Compound & Symmetry & System & Functional & Result \\
\hline
MgBe$_2$P$_2$(11-20) slab & P-3m1 & 12.7 Å film & SOGGA & surface energy 1.1 J/m² \\
In$_5$P$_3$As$_2$(100) slab & C2 & 9.4 Å film & EV93 & ionization potential 4.2 eV \\
Nb5W2 & I4/mmm & (100) surface, 4.8 Å film & HSE06 hybrid DFT & density of states within about 0.2 eV of the Fermi level 0.595 states/eV per atom \\
NbWS$_3$Se & P1 & - & rev-vdW-DF2 & density of states within about 0.4 eV of the Fermi level 0.486 states/eV per atom \\
Ba8La & I4/mmm & neutral Ba vacancy (next to 10 Ba and 2 La), 27-atom cell & r2SCAN meta-GGA & density of states within about 0.4 eV of the Fermi level 1.753 states/eV per atom \\
RuPt & P-6m2 & - & DFT (PBEsol) & volume 14 Å³ per atom \\
Sc$_3$Pd$_4$Ag & R-3m & Mg at the Sc position (8-fold site), 1 in 12 & MS1 & density of states within about 0.4 eV of the Fermi level 0.550 states/eV per atom \\
Mn$_3$CoSi(001) slab & P2$_1$3 & 6.0 Å film & HSE06 hybrid DFT & net magnetic moment 2.6 μB per atom \\